Simulation summary

Within DFT (r2SCAN), Pb substituting for Ga in Sr5Ga2Al3Sn (space group P-6m2) (1 in 6) is found to have a substitution energy E_sub of -0.02 eV.
O-site P (P_O) (next to 3 V) in CaV2O5 (space group P21/m, no. 11) (1/20 substitution) was studied in MS-B86bl (remark: doubtful: it includes the strain energy of another functional's geometry), where its substitution energy E_sub equals 5.95 eV.
Sr-site W (W_Sr) in Sr2SnO4 (space group Cmce, no. 64) (1/8 substitution) was studied in DFT (PBEsol), where its substitution energy E_sub equals 6.00 eV.
Within DFT (PBEsol), Ta-site Ti (Ti_Ta) in Ta2Pt9Al (space group P4/mmm, no. 123) (1/4 substitution) is found to have a substitution energy E_sub of -1.28 eV.
Within r²SCAN+SOC, Au substituting for Pt (next to 3 Ge, 5 Pt and 2 Si) in Pt6Ge3Si (space group C2/m) (1 in 18) (remark: doubtful: it includes the strain energy of another functional's geometry) is found to have a substitution energy E_sub of 0.93 eV.
In substituting for Ga (4-fold site) in Ga2Al4N3P3 (space group P3m1) (1 in 8) was studied in DFT (LDA) (remark: doubtful: it includes the strain energy of another functional's geometry), where its substitution energy E_sub equals 1.06 eV.
Se substituting for Sb (next to 1 Ga and 3 In) in In2Ga4AlSb7 (space group Imm2) (1 in 14) was studied in optPBE-vdW (remark: doubtful), where its substitution energy E_sub equals -0.44 eV.
B-site P (P_B) (6-fold site) in Ru2B3 (space group P63/mmc, no. 194) (1/24 substitution) was studied in DFT (r2SCAN), where its substitution energy E_sub equals 0.91 eV.
Pt-site Ni (Ni_Pt) in Ti3Pt (space group Pm-3n, no. 223) (1/8 substitution) was studied in PET-OMat-S (machine-learned potential), where its substitution energy E_sub equals 1.94 eV.
Within SCAN, Al-site Li (Li_Al) in AlN (space group Fm-3m, no. 225) (1/27 substitution) (remark: doubtful: it includes the strain energy of another functional's geometry) is found to have a substitution energy E_sub of 4.23 eV.
C-site B (B_C) (site 1 of 4) in Hf7TiC8 (space group P4/mmm, no. 123) (1/16 substitution) was studied in PET-MAD-S 1.6 (machine-learned potential), where its substitution energy E_sub equals 1.49 eV.
Ag-site Cd (Cd_Ag) (14-fold site) in Mg4Au2Ag3 (space group P-3m1, no. 164) (1/12 substitution) was studied in DFT (PBEsol), where its substitution energy E_sub equals -0.03 eV.
Ag-site Hg (Hg_Ag) (6-fold site) in AgTeO3 (space group P21/m, no. 11) (1/8 substitution) was studied in MACE-MPA-0 (machine-learned potential), where its substitution energy E_sub equals 0.02 eV.
Within DFT (PBEsol), Mn-site Cr (Cr_Mn) in MnRu2Sb (space group Fm-3m, no. 225) (1/8 substitution) is found to have a substitution energy E_sub of 0.32 eV.
Within DFT (r2SCAN), Ga substituting for Ge (site 1 of 3) in Ge5Si7 (space group P2) (1 in 10) is found to have a substitution energy E_sub of 0.45 eV.
Within hybrid DFT (HSE06), Mg substituting for In in LaNi2In (space group Pmma) (1 in 8) is found to have a substitution energy E_sub of 0.56 eV.
Zn-site Cu (Cu_Zn) in CsCl-type ZrZn (1/16 substitution) was studied in DFT (PBEsol), where its substitution energy E_sub equals 0.44 eV.
Sn substituting for Sb in SrBeSbH (space group P3m1) (1 in 9) was studied in PET-OMat-S+D3(BJ) (machine-learned potential), where its substitution energy E_sub equals 1.25 eV.
Within DFT (r2SCAN), Li substituting for Cu in ZrCuGaGe (space group P4/nmm) (1 in 8) is found to have a substitution energy E_sub of -0.14 eV.
Within rev-vdW-DF2, As-site Ge (Ge_As) in Sr2YAsO6 (space group R-3, no. 148) (1/4 substitution) (remark: doubtful: it includes the strain energy of another functional's geometry) is found to have a substitution energy E_sub of 0.33 eV.
Within DFT (PBEsol), Sb-site Te (Te_Sb) (next to 3 Al and 1 Ga) in Ga6AlAs5Sb2 (space group P1, no. 1) (1/6 substitution) (remark: doubtful) is found to have a substitution energy E_sub of -0.08 eV.
Within DFT (LDA), B-site Ge (Ge_B) (site 2 of 2) in Al2B3N5 (space group Imm2, no. 44) (1/15 substitution) (remark: doubtful: it includes the strain energy of another functional's geometry) is found to have a substitution energy E_sub of 4.22 eV.
Within hybrid DFT (HSE06), Si-site Al (Al_Si) (site 1 of 2) in Sn3Ge2Si (space group Pmm2, no. 25) (1/4 substitution) is found to have a substitution energy E_sub of -0.06 eV.
Within DFT (PBEsol), Zr substituting for Cd in Cu2CdSnTe4 (space group I-42m) (1 in 4) (remark: doubtful) is found to have a substitution energy E_sub of -0.17 eV.